HSE gives a Ca$_{\mathrm{Hf}}$ center in baddeleyite-type hafnium(IV) oxide (net spin 1 μB at charge -1 and 0 μB at charge -2) (remark: one charge is never the lowest (negative U); such values missed their lab check) an effective phonon energy (charge -1, along the -1/-2 configuration coordinate) of 28 meV, a relaxation energy (charge -2, from the geometry of charge -1) of 1.32 eV, a Huang Rhys factor (charge -2, from the geometry of charge -1) of 36, an effective phonon energy (charge -2, along the -1/-2 configuration coordinate) of 32 meV and an emission width at 0 K (electron capture at charge -1) of 0.55 eV.
r²SCAN gives a N$_{\mathrm{i}}$ center in GaN (gallium mononitride) (net spin 1 μB at charge +2 and 2 μB at charge +1) (remark: one charge would lose its carrier to a band; such values missed their lab check) an effective phonon energy (charge +2, along the +2/+1 configuration coordinate) of 32 meV, a relaxation energy (charge +1, from the geometry of charge +2) of 0.86 eV, a Huang Rhys factor (charge +1, from the geometry of charge +2) of 20, an effective phonon energy (charge +1, along the +2/+1 configuration coordinate) of 39 meV and an emission width at 0 K (electron capture at charge +2) of 0.49 eV.
r²SCAN gives a Fe$_{\mathrm{Si}}$ center in beta-trisilicon tetranitride (net spin 4 μB at charge 0 and 5 μB at charge -1) (remark: the spin is unsure; may be a broken-symmetry spin state; such values missed their lab check) an effective phonon energy (charge 0, along the 0/-1 configuration coordinate) of 71 meV, a relaxation energy (charge -1, from the geometry of charge 0) of 0.63 eV, a Huang Rhys factor (charge -1, from the geometry of charge 0) of 7.2, an effective phonon energy (charge -1, along the 0/-1 configuration coordinate) of 76 meV and an emission width at 0 K (electron capture at charge 0) of 0.59 eV.
r²SCAN predicts that Rh on Zr's site in monoclinic ZrO2 in P21/c (net spin 3 μB at charge +2 and 2 μB at charge +1) (remark: the same atoms are lower as another defect; such values missed their lab check) has an effective phonon energy (charge +2, along the +2/+1 configuration coordinate) of 35 meV, a relaxation energy (charge +1, from the geometry of charge +2) of 0.67 eV, a Huang Rhys factor (charge +1, from the geometry of charge +2) of 14, an effective phonon energy (charge +1, along the +2/+1 configuration coordinate) of 37 meV and an emission width at 0 K (electron capture at charge +2) of 0.47 eV.
HISS predicts that a nearest-neighbor Li$_{\mathrm{Zn}}$–H$_{\mathrm{i}}$ pair in InGaZnO$_{4}$ (indium gallium zinc oxide) in No. 10 (with its cations ordered, net spin 1 μB at charge +1 and 0 μB at charge 0) (remark: such values missed their lab check) has an effective phonon energy (charge +1, along the +1/0 configuration coordinate) of 31 meV, a relaxation energy (charge 0, from the geometry of charge +1) of 1.40 eV, a Huang Rhys factor (charge 0, from the geometry of charge +1) of 36, an effective phonon energy (charge 0, along the +1/0 configuration coordinate) of 35 meV and an emission width at 0 K (electron capture at charge +1) of 0.56 eV.
r²SCAN gives Zn on La's site in hexagonal La2O3 in P-3m1 (net spin 1 μB at charge 0 and 0 μB at charge -1) (remark: the same atoms are lower as another defect; such values missed their lab check) an effective phonon energy (charge 0, along the 0/-1 configuration coordinate) of 15 meV, a relaxation energy (charge -1, from the geometry of charge 0) of 0.79 eV, a Huang Rhys factor (charge -1, from the geometry of charge 0) of 26, an effective phonon energy (charge -1, along the 0/-1 configuration coordinate) of 23 meV and an emission width at 0 K (electron capture at charge 0) of 0.45 eV.
HISS predicts that an O$_{\mathrm{i}}$ center in sapphire (aluminum(III) oxide) (net spin 2 μB at charge +2 and 1 μB at charge +1) (remark: the same atoms are lower as another defect; the spin is unsure; such values missed their lab check) has an effective phonon energy (charge +2, along the +2/+1 configuration coordinate) of 48 meV, a relaxation energy (charge +1, from the geometry of charge +2) of 1.93 eV, a Huang Rhys factor (charge +1, from the geometry of charge +2) of 32, an effective phonon energy (charge +1, along the +2/+1 configuration coordinate) of 55 meV and an emission width at 0 K (electron capture at charge +2) of 0.77 eV.
HISS gives an Al$_{\mathrm{Si}}$ center in quartz (silicon(IV) oxide) in No. 154 (net spin 2 μB at charge +1 and 1 μB at charge 0) (remark: such values missed their lab check) an effective phonon energy (charge +1, along the +1/0 configuration coordinate) of 42 meV, a relaxation energy (charge 0, from the geometry of charge +1) of 1.72 eV, a Huang Rhys factor (charge 0, from the geometry of charge +1) of 29, an effective phonon energy (charge 0, along the +1/0 configuration coordinate) of 53 meV and an emission width at 0 K (electron capture at charge +1) of 0.76 eV.
DD-r2SCAN predicts that a v$_{\mathrm{As}}$ center in GaAs (gallium monoarsenide) (net spin 1 μB at charge 0 and 0 μB at charge -1) (remark: one charge is never the lowest (negative U); one vibration describes it poorly; such values missed their lab check) has an effective phonon energy (charge 0, along the 0/-1 configuration coordinate) of 10 meV, a Huang Rhys factor (charge -1, from the geometry of charge 0) of 48 and an effective phonon energy (charge -1, along the 0/-1 configuration coordinate) of 14 meV.
DD-r2SCAN predicts that a Ga$_{\mathrm{Si}}$ center in 4H-carborundum (on the hexagonal site of Si, net spin 1 μB at charge 0 and 0 μB at charge -1) (remark: such values missed their lab check) has an effective phonon energy (charge 0, along the 0/-1 configuration coordinate) of 41 meV, a relaxation energy (charge -1, from the geometry of charge 0) of 0.34 eV, a Huang Rhys factor (charge -1, from the geometry of charge 0) of 5.0, an effective phonon energy (charge -1, along the 0/-1 configuration coordinate) of 58 meV and an emission width at 0 K (electron capture at charge 0) of 0.40 eV.